DFT results

crystal  symmetry  system  functional  result
ordered AlTe0.5Se0.5  -  As on the Te site (site 3 of 3) in a sheet, 16.7% As-doped  DFT-PBE  theoretical largest eigenvalue gap in the neighborhood of the Fermi level 1.176 eV; theoretical HOMO-LUMO energy gap ΔEHL 0.128 eV
ordered Ga1.5Al0.5O3  R3  -  DFT-PBE  formation energy per atom -2.10 eV per atom